First-principles data

Q: What does PBEsol give for B4N2PAs in P3m1, no. 156 (6 GPa)?
A: The volume is 8.9 Å³ per atom.

Q: What does HSE06 give for BaNi3 in R-3m?
A: The density of states within about 0.2 eV of the Fermi level is 0.557 states/eV per atom and the mean Fermi velocity is 4.572 10⁵ m/s.

Task: estimate the v2-sregTM result for PdSe5 in P2/m.
Answer: density of states within about 0.4 eV of the Fermi level 0.369 states/eV per atom

Task: estimate the GAM result for GaAl4N5 in R3m.
Answer: formation energy -0.52 eV per atom

Q: What does HSE06 give for intermetallic MgAg4Sn in F-43m, no. 216 (with the lattice vectors of MgCu4Sn)?
A: The density of states within about 0.2 eV of the Fermi level is 0.107 states/eV per atom.

Task: estimate the HSE06 result for Sc4IrZn3 in P4/mmm.
Answer: bulk modulus 97 GPa

Q: What does PBEsol0 give for KGeO6I in P312, no. 149 (+2.4% axial strain along [1-100] at fixed cross-section)?
A: The calculated smallest direct gap is 5.528 eV, the energy relative to the unstrained cell is 5.473 meV/atom and the uniaxial stress, positive in tension is 5.026 GPa.

Task: estimate the PBEsol result for ordered HgS0.2Se0.8 in I-4, no. 82.
Answer: shear modulus (Hill average) 14.64 GPa, Young's modulus (Hill average) 40.21 GPa, elastic constant C11 68.70 GPa, elastic constant C12 42.60 GPa, elastic constant C13 48.00 GPa and elastic constant C33 63.45 GPa